DFT results

crystal & symmetry & method & remark & result \\
\hline
In$_3$Si$_{23}$ & Pm$\bar{3}$n & r2SCAN & with most of the surface rearranged & elongation of the equilibrium shape 1; flatness of the equilibrium shape 1; mean surface energy of the equilibrium shape 0.91 J/m²; formation energy of a 5 nm particle 0.270 eV per atom; sphericity of the equilibrium shape 0.97 \\
In$_5$Pd$_3$RbCs$_2$ & P$\bar{3}$m1 & r2SCAN+rVV10 & - & elongation of the equilibrium shape 1; flatness of the equilibrium shape 2.9; share of the equilibrium shape on its main form of face 57 %; mean surface energy of the equilibrium shape 0.28 J/m²; formation energy of a 5 nm particle -0.249 eV per atom; sphericity of the equilibrium shape 0.75 \\
BeZnGe$_2$N$_4$ & I$\bar{4}$ & r2SCAN & - & elongation of the equilibrium shape 1.05; flatness of the equilibrium shape 1; share of the equilibrium shape on its main form of face 62 %; mean surface energy of the equilibrium shape 2.14 J/m²; formation energy of a 5 nm particle -0.333 eV per atom; sphericity of the equilibrium shape 0.92 \\
Ag3PO4 & P-43n & r2SCAN & - & elongation of the equilibrium shape 1; flatness of the equilibrium shape 1; share of the equilibrium shape on its main form of face 87 %; mean surface energy of the equilibrium shape 0.47 J/m²; formation energy of a 5 nm particle -1.171 eV per atom; sphericity of the equilibrium shape 0.93 \\
LaPO$_4$ (lanthanum phosphate) & P2$_1$/c & r2SCAN & - & elongation of the equilibrium shape 1.87; flatness of the equilibrium shape 1.07; share of the equilibrium shape on its main form of face 46 %; mean surface energy of the equilibrium shape 0.77 J/m²; formation energy of a 5 nm particle -3.213 eV per atom; sphericity of the equilibrium shape 0.87 \\
V3Ni10Cu5Pb2 & Amm2 & r2SCAN & - & elongation of the equilibrium shape 1; flatness of the equilibrium shape 7.9; share of the equilibrium shape on its main form of face 81 %; mean surface energy of the equilibrium shape 0.58 J/m²; formation energy of a 5 nm particle 0.001 eV per atom; sphericity of the equilibrium shape 0.50 \\
GaTi$_6$C$_5$Sb & P$\bar{6}$m2 & r2SCAN & - & elongation of the equilibrium shape 1; share of the equilibrium shape on its main form of face 87 %; mean surface energy of the equilibrium shape 0.54 J/m² \\
TaSbO4F2 & P-1 & r2SCAN & - & elongation of the equilibrium shape 1.85; flatness of the equilibrium shape 1.02; share of the equilibrium shape on its main form of face 39 %; mean surface energy of the equilibrium shape 0.54 J/m²; formation energy of a 5 nm particle -2.430 eV per atom; sphericity of the equilibrium shape 0.78 \\
Ta$_7$Se$_2$S & P4/nmm & r2SCAN+rVV10 & - & elongation of the equilibrium shape 1; flatness of the equilibrium shape 6.37; share of the equilibrium shape on its main form of face 77 %; mean surface energy of the equilibrium shape 0.67 J/m²; formation energy of a 5 nm particle -0.365 eV per atom; sphericity of the equilibrium shape 0.55 \\
V$_5$TiC$_6$ & C2/m & r2SCAN & - & elongation of the equilibrium shape 1; flatness of the equilibrium shape 1; mean surface energy of the equilibrium shape 1.43 J/m²; formation energy of a 5 nm particle -0.488 eV per atom; sphericity of the equilibrium shape 0.81 \\
CsTaO$_3$ (cesium tantalate) & C2/m & r2SCAN+rVV10 & - & elongation of the equilibrium shape 1.12; flatness of the equilibrium shape 1.43; share of the equilibrium shape on its main form of face 39 %; mean surface energy of the equilibrium shape 0.61 J/m²; formation energy of a 5 nm particle -2.801 eV per atom; sphericity of the equilibrium shape 0.87 \\
Zn$_3$CdSe$_4$ & P$\bar{4}$3m & r2SCAN+rVV10 & - & elongation of the equilibrium shape 1; flatness of the equilibrium shape 1; share of the equilibrium shape on its main form of face 96 %; mean surface energy of the equilibrium shape 0.53 J/m²; formation energy of a 5 nm particle -0.687 eV per atom; sphericity of the equilibrium shape 0.92 \\
Bi$_3$Nd$_4$Te & I4/mmm & r2SCAN+rVV10 & - & elongation of the equilibrium shape 1.02; flatness of the equilibrium shape 1; mean surface energy of the equilibrium shape 0.64 J/m²; formation energy of a 5 nm particle -1.161 eV per atom; sphericity of the equilibrium shape 0.81 \\
Au$_3$Pd$_2$Ba$_8$ & C2/m & r2SCAN+rVV10 & - & elongation of the equilibrium shape 1.06; flatness of the equilibrium shape 1.29; share of the equilibrium shape on its main form of face 26 %; mean surface energy of the equilibrium shape 0.46 J/m²; formation energy of a 5 nm particle -0.356 eV per atom; sphericity of the equilibrium shape 0.90 \\
Cs3Ga2AlTe6 & C2/c & r2SCAN+rVV10 & - & elongation of the equilibrium shape 2.31; flatness of the equilibrium shape 1.06; share of the equilibrium shape on its main form of face 36 %; mean surface energy of the equilibrium shape 0.21 J/m²; formation energy of a 5 nm particle -0.834 eV per atom; sphericity of the equilibrium shape 0.84 \\
ZrCr$_2$Te$_4$ & C2/m & r2SCAN+rVV10 & - & elongation of the equilibrium shape 1.01; flatness of the equilibrium shape 1.71; share of the equilibrium shape on its main form of face 45 %; mean surface energy of the equilibrium shape 0.55 J/m²; formation energy of a 5 nm particle -0.519 eV per atom; sphericity of the equilibrium shape 0.85 \\
SnGa$_5$TlTa$_{22}$C$_{16}$ & R3m & r2SCAN & - & elongation of the equilibrium shape 1; flatness of the equilibrium shape 15.93; share of the equilibrium shape on its main form of face 90 %; mean surface energy of the equilibrium shape 0.41 J/m²; sphericity of the equilibrium shape 0.34 \\
Zr$_4$Bi$_4$BaRb$_5$CsO$_{18}$ & P2/m & r2SCAN & with most of the surface rearranged & elongation of the equilibrium shape 1.29; flatness of the equilibrium shape 2.37; share of the equilibrium shape on its main form of face 34 %; mean surface energy of the equilibrium shape 0.46 J/m²; formation energy of a 5 nm particle -2.251 eV per atom \\
Cu$_2$MgNd$_2$ & P4/mbm & r2SCAN & - & elongation of the equilibrium shape 1; flatness of the equilibrium shape 1.06; share of the equilibrium shape on its main form of face 37 %; mean surface energy of the equilibrium shape 1.03 J/m²; formation energy of a 5 nm particle -0.001 eV per atom; sphericity of the equilibrium shape 0.96 \\
Na$_2$Si$_4$O$_9$ (sodium tetrasilicate) & P6$_3$/m & r2SCAN+rVV10 & with most of the surface rearranged & elongation of the equilibrium shape 1.08; flatness of the equilibrium shape 1; mean surface energy of the equilibrium shape 1.19 J/m²; formation energy of a 5 nm particle -2.729 eV per atom; sphericity of the equilibrium shape 0.94 \\
Ga$_3$InSb$_4$ & P$\bar{4}$3m & r2SCAN+rVV10 & - & elongation of the equilibrium shape 1; flatness of the equilibrium shape 1; mean surface energy of the equilibrium shape 0.63 J/m²; formation energy of a 5 nm particle -0.034 eV per atom; sphericity of the equilibrium shape 0.92 \\